Computed values

HfNb2CN2 (P-3m1), B substituting for C, 1 in 4 by PBEsol -> substitution energy 0.11 eV
CaSi, slab cut parallel to the (001) plane, about 10 Å thick, with Sr for the outermost Ca by PBE -> E_vac − EF 2.86 eV
(11-20)-oriented ScP surface (P63/mmc, #194), 3.7 Å film by PBEsol -> VBM depth below vacuum 5.35 eV
MgZnO2 (P3m1), (11-20) surface, 4.9 Å film by PBE+D3 (remark: doubtful: it includes the strain energy of another functional's geometry) -> surface energy 1.59 J/m2
Ga2LaYO6 (R32, #155) by HSEsol (remark: doubtful: it includes the strain energy of another functional's geometry) -> ΔH_mix relative to GaYO3 (R-3c) and GaLaO3 (R-3c) 12.06 meV/atom
Nb2O5 (P21/m), sheet, 1 layer by PBE -> CBM depth below vacuum 6.48 eV [observed: Nb2O5 (phase not stated): electron affinity 4.25 eV]
Janus PtSSe (P3m1, #156), isolated sheet, 2 layers by LDA (remark: doubtful) -> CBM depth below vacuum 5.43 eV
Cd2Sn4S3Se3 (P2/m, #10) by PBE -> average volume per atom 25.6 Å^3/atom